DFT results

formula; system; theory; remark; Ti 2p3/2 chemical shift referenced to the substrate's own Ti 2p3/2 line [eV]
TiN(111), with a full layer of O in the places of the next N, and H on one O in three; "surface Ti atom (bonded to 3 O, and to 3 O of the adsorbate; 0.9 Å above the adsorbate-free surface's top heavy atom) beside intact adsorbed O3, coverage 1.08 per nm²"; RPBE ΔSCF on r2SCAN+rVV10 geometries; "its lab check passed, but had no case like this; an idealized termination; at best metastable, as a reacted form is lower; a bond of the surface opens"; 1.29
clean C54-TiSi2(001); "surface Ti atom (bonded to 8 Si, and to Cl of the adsorbate; 0.1 Å above the adsorbate-free surface's top heavy atom) beside reacted SiMe3Cl (split into C3H9Si (on Si and Ti) and Cl (on Ti)), adsorbed at a surface density of 0.64 × 10¹⁴ per cm²"; PBEsol ΔSCF on r2SCAN+rVV10 geometries; "its lab check passed, but had no case like this; the thin slab distorts; the surface is metastable, as it has a lower form; other products may be lower"; 0.87